| compound | space group | case | method | volume [Å³ per atom] |
|---|---|---|---|---|
| La2In2O2Se3S | Pmc21 | - | r2SCAN | 21.5 |
| TlInZnSiTe4 | I222 | +1% uniaxial strain along [100] | LDA | 27.4 |
| Hf2GaC | R3m | - | r2SCAN | 16.3 |
| Cu2FeI4 | I-42m | - | LDA | 27.4 |